Simulation summary

With ωB97X-D3(BJ), we obtain for an intermediate minimum on the potential energy surface for the gas-phase ligand exchange WHF₅ + AlH₃ → WH₂F₄ + AlH₂F (singlet, with both the old and the new bonds) an interatomic distance R(W-F) for the bond cleaved during the reaction of 2.12 Å, a Mayer bond order for the tungsten–fluorine bond that undergoes cleavage in the reaction of 0.39, an interatomic distance R(Al-H) for the bond cleaved during the reaction of 1.82 Å, a Mayer bond order for the aluminum–hydrogen bond that undergoes cleavage in the reaction of 0.27, a W-H bond distance (bond that forms during the reaction) of 1.79 Å and a W-H MBO (bond formed on reaction) of 0.62.

Calculations on the reactant complex of the gas-phase protolysis WOF4 + (CH3)3CNH2 → WO((CH3)3CNH)F3 + HF (singlet) with ωB97X-D3(BJ) yield an interatomic distance R(W-F) for the bond cleaved during the reaction of 1.87 Å, a Mayer bond order for the tungsten–fluorine bond that undergoes cleavage in the reaction of 0.98, an interatomic distance R(H-N) for the bond cleaved during the reaction of 1.02 Å, a Mayer bond order for the hydrogen–nitrogen bond that undergoes cleavage in the reaction of 0.96, a W-N bond distance (bond that forms during the reaction) of 2.40 Å and a W-N MBO (bond formed on reaction) of 0.31.

Calculations on the gas-phase insertion transition state [WF₆···GeH₂]‡ leading to W(GeH₂F)F₅ (singlet path, step 2 of 2) with ωB97X-V yield an interatomic distance R(W-F) for the bond cleaved during the reaction of 2.60 Å, a Mayer bond order for the tungsten–fluorine bond that undergoes cleavage in the reaction of 0.14, a W-Ge bond distance (bond that forms during the reaction) of 2.58 Å, a W-Ge MBO (bond formed on reaction) of 0.89, a Ge-F bond distance (bond that forms during the reaction) of 1.79 Å and a Ge-F MBO (bond formed on reaction) of 0.76.